First-principles data

Crystal; Space group; Method; Result
AlCuGe2P4; I-42m, no. 121; HSE06+D3; "high-frequency dielectric constant 10.45; frequency of the lowest-lying optic mode at the zone centre 108 cm-1; maximum zone-center phonon frequency with LO-TO splitting 490 cm-1"
V2CaO6; C2/m, no. 12; r2SCAN+U; "high-frequency dielectric constant 3.73; frequency of the lowest-lying optic mode at the zone centre 114 cm-1; maximum zone-center phonon frequency with LO-TO splitting 1052 cm-1; lowest polar transverse optical phonon frequency ωTO 125 cm-1; zero-frequency birefringence 1.40"
Hg3Ga2S2Cl4; C2/m; HSEsol; "high-frequency dielectric constant 4.57; frequency of the lowest-lying optic mode at the zone centre 30 cm-1; maximum zone-center phonon frequency with LO-TO splitting 391 cm-1"
Al3ZnAs3S; Pmn21, no. 31; HSEsol; "high-frequency dielectric constant 7.62; frequency of the lowest-lying optic mode at the zone centre 61 cm-1; maximum zone-center phonon frequency with LO-TO splitting 419 cm-1"
La2Bi2Ti3O12; I4/mmm; HSE06; "high-frequency dielectric constant 5.36; frequency of the lowest-lying optic mode at the zone centre -49 cm-1; maximum zone-center phonon frequency with LO-TO splitting 871 cm-1"
Al3GaLiP3S2; Cmc21, no. 36; r2SCANh; "high-frequency dielectric constant 5.86; frequency of the lowest-lying optic mode at the zone centre 53 cm-1; maximum zone-center phonon frequency with LO-TO splitting 502 cm-1"
LiLu2O5B; Pbam, no. 55; HSE06; "high-frequency dielectric constant 3.21; frequency of the lowest-lying optic mode at the zone centre -195 cm-1; maximum zone-center phonon frequency with LO-TO splitting 1466 cm-1"
Sc2Si4O11; C2, no. 5; r2SCAN; "high-frequency dielectric constant 3.09; frequency of the lowest-lying optic mode at the zone centre 86 cm-1; maximum zone-center phonon frequency with LO-TO splitting 1217 cm-1"